First-principles data

Formula; Space group; Theory; Remark; Electron effective mass [m_e]
monoclinic TlIn4Cl2Br3; C2/m; r2SCAN+rVV10; doubtful; 0.28
tetragonal BeInAlS4; I-4; HSE06; -; 0.28
rhombohedral SrPbO3; R-3; LDA; -; 0.34
La3BiO3; C2/m; HSE06; -; 0.72
Na4Cu2PSb; Amm2; LDA; -; 0.25
hexagonal Cs2NaP; P63/mmc; rSCAN; -; 0.19
monoclinic Ba4Se3SI4; C2; r2SCAN; doubtful; 0.61
tetragonal LuTaO4; I41/a; PBEsol; doubtful; 1.92